Compound & Case & Functional & Remark & net Bader charge of the xenon atom [e] & Maximum host-atom displacement [angstrom] & Glass-network distortion energy ΔE_dist [eV] \\
\hline
amorphous TiSi2O6 & one Xe atom, at one cell's lowest site, centred 3.06 Å from the nearest atom of the undisturbed glass, closest contact Xe to O 3.22 Å, at rest & r²SCAN+rVV10 & a learned potential made the glass & 0.04 & 0.17 & 0.05 \\